Calculated properties

tetragonal germanium phosphide(1 1 0) surface, 7.5 Å slab
functional: BEEF-vdW
DOS within ~0.2 eV of E_F: 0.419 states/eV per atom

Cs2TaF2Br4 (C2/m, monoclinic)
functional: DFT-r2SCAN
DOS within ~0.2 eV of E_F: 0.523 states/eV per atom

Mg3RhAg (C2/c, monoclinic), Li replacing Mg (next to 2 Ag, 9 Mg and 3 Rh), 1 in every 18 substituted
functional: DFT-r2SCAN
DOS within ~0.4 eV of E_F: 0.369 states/eV per atom

InSiTe3 (C2/m), sheet, 2 layers
functional: DFT (LDA)
electron affinity (EA): 4.77 eV

ScGaO3 (C2/c, monoclinic)
functional: MACE-MPA-0 (machine-learned potential)
lowest Γ-point phonon frequency excluding acoustic modes (imaginary reported as negative): 91.14 cm^-1

PtSSe (P-3m1, trigonal), two-dimensional (2D) nanosheet, N = 2 layers
functional: r2SCAN+D3(BJ)
remark: doubtful
electron affinity (EA): 5.41 eV

Ba2Ca2P2O (I4/mmm, tetragonal)
functional: DFT-HSE06
B_0: 54 GPa

Hf3Ge2 (P4/mbm, tetragonal), Sb replacing Hf (4-fold site), 1 in every 18 substituted
functional: DFT-HSE06
remark: doubtful: it includes the strain energy of another functional's geometry
substitutional energy: 2.55 eV